DFT results

With r²SCAN, we obtain for tetragonal Ga8PtZr2 in P4/mmm, tetragonal a Zr 4d partial density of states at the Fermi level per eV per Zr atom of 0.53, a Pt 5d partial density of states at the Fermi level per eV per Pt atom of 0.13, a Ga 4s partial density of states at the Fermi level per eV per Ga atom of 0.067 and a Ga 4p partial density of states at the Fermi level per eV per Ga atom of 0.18.